DFT results

* Cl4 O3 Ta2 [C2/m]: r2SCAN meta-GGA crystal density 4.56 g/cc, ΔE vs. competing phases 16 meV/atom, cohesive energy Ec 5.59 eV per atom
* Ca1 Ge2 Li2 Rh4 [I4/mmm]: r2SCAN meta-GGA crystal density 7.29 g/cc, cohesive energy Ec 4.34 eV per atom, density of states at the Fermi level 0.44 per eV per atom
* Gd2 Mg1 Te4 [Fd3̄m]: r2SCAN meta-GGA crystal density 5.61 g/cc, ΔE vs. competing phases 17 meV/atom, cohesive energy Ec 4.16 eV per atom
* U2SeS [R-3m]: r2SCAN meta-GGA crystal density 10.29 g/cc, ΔE vs. competing phases 3 meV/atom, cohesive energy Ec 5.70 eV per atom, density of states at the Fermi level 0.57 per eV per atom
* Ag2 Se1 [Fm3̄m]: r2SCAN meta-GGA crystal density 7.49 g/cc, ΔE vs. competing phases 39 meV/atom, cohesive energy Ec 2.85 eV per atom, density of states at the Fermi level 0.02 per eV per atom; vs experiment: Ag2 Se1 (P212121): cohesive energy 2.91 eV per atom (heats of formation); Ag2 Se1 (orthorhombic, P212121): density 8.2 g/cm³
* Co5 O8 [F4̄3m]: r2SCAN+rVV10 crystal density 5.64 g/cc, ΔE vs. competing phases 73 meV/atom, cohesive energy Ec 4.93 eV per atom, density of states at the Fermi level 0.76 per eV per atom
* Cu1 Mn1 S2 Tl1 [Cc]: r2SCAN meta-GGA crystal density 6.30 g/cc, cohesive energy Ec 3.65 eV per atom
* Cl4 K1 Li2 Rb1 [I4̄]: r2SCAN+rVV10 crystal density 2.30 g/cc, ΔE vs. competing phases 46 meV/atom, cohesive energy Ec 3.44 eV per atom
* B4 Co1 Fe1 W4 [P4/mnc]: r2SCAN meta-GGA crystal density 14.30 g/cc, ΔE vs. competing phases 46 meV/atom, cohesive energy Ec 6.96 eV per atom, density of states at the Fermi level 0.33 per eV per atom
* hcp Ge: r2SCAN meta-GGA crystal density 6.43 g/cc, ΔE vs. competing phases 574 meV/atom, cohesive energy Ec 3.31 eV per atom, density of states at the Fermi level 0.42 per eV per atom; vs experiment: Ge (Fd-3m): density 5.323 g/cm³ (at STP); Ge (diamond, Fd-3m): cohesive energy 3.85 eV per atom (0 K)
* B2 Be1 [F4̄3m]: r2SCAN+rVV10 crystal density 2.55 g/cc, ΔE vs. competing phases 91 meV/atom, cohesive energy Ec 5.51 eV per atom; vs experiment: B2 Be1 (phase not stated): density 2.42 g/cm³ (theoretical density)
* RbMnI3 [Imma]: r2SCAN meta-GGA crystal density 4.53 g/cc, ΔE vs. competing phases 50 meV/atom, cohesive energy Ec 2.70 eV per atom
* Br6 La1 Na3 [R3]: r2SCAN meta-GGA crystal density 3.52 g/cc, ΔE vs. competing phases 29 meV/atom, cohesive energy Ec 3.49 eV per atom
* KCd2Bi2 [I4/mmm]: r2SCAN+rVV10 crystal density 7.16 g/cc, cohesive energy Ec 1.98 eV per atom, density of states at the Fermi level 0.398 per eV per atom
* ordered Hf₀.₅Ti₀.₅F₄ [C2/c]: r2SCAN+rVV10 crystal density 5.14 g/cc, ΔE vs. competing phases 55 meV/atom, cohesive energy Ec 5.70 eV per atom
* Lu2 O2 Se1 [P3̄m1]: r2SCAN meta-GGA crystal density 9.45 g/cc, ΔE vs. competing phases -75 meV/atom, cohesive energy Ec 6.72 eV per atom
* Ga2 Gd1 [P6₃/mmc]: GGA-PBE crystal density 7.57 g/cc, cohesive energy Ec 3.63 eV per atom, density of states at the Fermi level 0.48 per eV per atom
* Cd1 Na2 Se2 [Cmc2₁]: r2SCAN+rVV10 crystal density 4.27 g/cc, ΔE vs. competing phases 1 meV/atom, cohesive energy Ec 2.87 eV per atom
* Li1 Nb3 O6 [C2/m]: r2SCAN meta-GGA crystal density 5.43 g/cc, cohesive energy Ec 6.49 eV per atom, density of states at the Fermi level 0.08 per eV per atom
* Se1 Zr1 [P6₃/mmc]: r2SCAN meta-GGA crystal density 7.07 g/cc, ΔE vs. competing phases 104 meV/atom, cohesive energy Ec 5.56 eV per atom, density of states at the Fermi level 0.36 per eV per atom
* Cs2 Hf1 Te4 Zn1 [I4̄2m]: GGA-PBE crystal density 5.32 g/cc, ΔE vs. competing phases 66 meV/atom, cohesive energy Ec 3.14 eV per atom
* Lu1 Mg2 O5 Tl1 [P6₃/mmc]: r2SCAN meta-GGA crystal density 6.82 g/cc, ΔE vs. competing phases 187 meV/atom, cohesive energy Ec 5.09 eV per atom
* Co1 H5 Mg2 [C2/m]: r2SCAN meta-GGA crystal density 2.92 g/cc, cohesive energy Ec 2.77 eV per atom; vs experiment: Co1 H5 Mg2 (P4/nmm): density 2.882 g/cm³
* quaternary Heusler MnFeCoGe: GGA-PBE crystal density 8.67 g/cc, ΔE vs. competing phases 11 meV/atom, cohesive energy Ec 4.55 eV per atom, density of states at the Fermi level 0.56 per eV per atom
* Ru3Ir [P63/mmc]: r2SCAN meta-GGA crystal density 15.06 g/cc, cohesive energy Ec 6.56 eV per atom, density of states at the Fermi level 0.74 per eV per atom
* Cs2 Mo6 O27 Os2 [P3̄]: r2SCAN+U crystal density 3.71 g/cc
* Cs3 La1 Sb2 [Ibam]: r2SCAN+rVV10 crystal density 4.16 g/cc, ΔE vs. competing phases 67 meV/atom, cohesive energy Ec 2.85 eV per atom
* Ge1 Li4 O4 [P1̄]: r2SCAN meta-GGA crystal density 3.10 g/cc, ΔE vs. competing phases 23 meV/atom, cohesive energy Ec 4.52 eV per atom
* Ca2 H4 Pt1 [I4/mmm]: r2SCAN meta-GGA crystal density 5.45 g/cc, ΔE vs. competing phases 2 meV/atom, cohesive energy Ec 3.45 eV per atom
* WReFe2B2 [Pmn21]: r2SCAN meta-GGA crystal density 13.45 g/cc, ΔE vs. competing phases 41 meV/atom, cohesive energy Ec 6.45 eV per atom, density of states at the Fermi level 0.51 per eV per atom
* Ba2 Mo1 O6 V1 [I4/mmm]: r2SCAN+U crystal density 6.59 g/cc, ΔE vs. competing phases 43 meV/atom
* CeRuSi [P4/nmm]: GGA-PBE crystal density 7.46 g/cc, ΔE vs. competing phases 47 meV/atom, cohesive energy Ec 5.98 eV per atom, density of states at the Fermi level 1.75 per eV per atom